First-principles data

compound	symmetry	case	method	remark	result
ordered AlSb0.75As0.25	P-43m	Hf_Al, an ordered alloy	DD-RSH-CAM	this method missed its lab check on levels	E_ZPL (hole capture, initial charge 0) 1.12 eV; dFC (hole capture, initial charge state 0) 0.07 eV; emission maximum assuming radiative hole capture by a center of charge 0 1.04 eV; full width at half maximum of the emission band at 300 K for hole capture at charge 0 0.14 eV
ordered Mg0.25Zn0.75Se	P-43m	Na_Mg, an ordered alloy	r2SCAN with HSE06 band edges + a polaron self-interaction correction	not converged with the cell's size; this method missed its lab check on levels	zero-phonon line (ZPL) for electron capture at q = 0 2.04 eV; reorganisation energy λ for electron capture by a centre of charge 0 0.35 eV; mean energy of the phonons coupled to electron capture by a center of charge 0 21 meV; lower limit on the Huang–Rhys factor for electron capture by a center of charge 0 16.4; classical barrier for nonradiative electron capture in the 0 charge state 2.08 eV; photoluminescence linewidth at 300 K for recombination of a conduction-band electron with the defect in charge state 0 0.32 eV
ordered AlSb0.5As0.5	P-4m2	Mn_i, an ordered alloy	HSE06 hybrid DFT	a lower state may be missing; this method missed its lab check on levels	E_ZPL (hole capture, initial charge +1) 0.85 eV; dFC (hole capture, initial charge state +1) 0.19 eV; avg. phonon energy (h⁺ capture at q = +1) 35 meV; lower limit of the Huang-Rhys parameter for hole capture at q = +1 5.5; classical barrier ΔEb for non-radiative hole capture in the +1 charge state 0.57 eV; emission maximum assuming radiative hole capture by a center of charge +1 0.66 eV
ordered In0.25Al0.75As	P-43m	C_Al, an ordered alloy	HSE06 hybrid DFT	this method missed its lab check on levels	E_ZPL (hole capture, initial charge 0) 1.38 eV; dFC (hole capture, initial charge state 0) 0.19 eV; avg. phonon energy (h⁺ capture at q = 0) 31 meV; lower limit of the Huang-Rhys parameter for hole capture at q = 0 6.2; classical barrier ΔEb for non-radiative hole capture in the 0 charge state 1.82 eV; emission maximum assuming radiative hole capture by a center of charge 0 1.18 eV
HfSiO4	I4_1/amd	Re_Hf	r2SCAN with HSE06 band edges	-	zero-phonon line (ZPL) for electron capture at q = +1 4.10 eV; reorganisation energy λ for electron capture by a centre of charge +1 1.65 eV; mean energy of the phonons coupled to electron capture by a center of charge +1 68 meV; lower limit on the Huang–Rhys factor for electron capture by a center of charge +1 24.4; classical barrier for nonradiative electron capture in the +1 charge state 0.91 eV; photoluminescence linewidth at 300 K for recombination of a conduction-band electron with the defect in charge state +1 0.85 eV
ordered GeSe0.75S0.25	P-1	Mg_i, an ordered alloy	r2SCAN+rVV10 with HSE06 band edges	a lower state may be missing; the guest may have taken a host atom's site	zero-phonon line (ZPL) for electron capture at q = +1 0.77 eV; reorganisation energy λ for electron capture by a centre of charge +1 0.31 eV; mean energy of the phonons coupled to electron capture by a center of charge +1 16 meV; lower limit on the Huang–Rhys factor for electron capture by a center of charge +1 19.0; classical barrier for nonradiative electron capture in the +1 charge state 0.17 eV; photoluminescence linewidth at 300 K for recombination of a conduction-band electron with the defect in charge state +1 0.30 eV
luzonite Ga0.75Al0.25As	P-43m	Cr_Ga, an ordered alloy	DD-RSH-CAM	this method missed its lab check on levels	zero-phonon line (ZPL) for electron capture at q = 0 1.43 eV; reorganisation energy λ for electron capture by a centre of charge 0 0.17 eV; mean energy of the phonons coupled to electron capture by a center of charge 0 26 meV; lower limit on the Huang–Rhys factor for electron capture by a center of charge 0 6.4; classical barrier for nonradiative electron capture in the 0 charge state 2.37 eV; free-to-bound emission peak (radiative electron capture, initial q = 0) 1.26 eV